Simulation summary

| Formula | Space group | Theory | Calculated band gap [eV] | experimental value |
|---|---|---|---|---|
| M-YNbO4 | - | DFT-HSE06 | 5.19 | band gap = 4.1 eV |
| ordered ZnS0.25Se0.5Te0.25 | Amm2 | B3LYP | 1.87 | - |